Calculated properties

formula, case, method, remark, E(+1/0) − E_V in terms of the 4H-SiC valence band edge [eV], E(0/-1) − E_V in terms of the 4H-SiC valence band edge [eV]
C on Si's site with added H near the interface of nitrided SiO2 on 4H-SiC(11-20), "0.9 Å from interface 1, 4H-SiC side", HSE, one site in one model; the passivant doesn't stay bonded at the defect; this method missed its lab check, 2.21, 2.31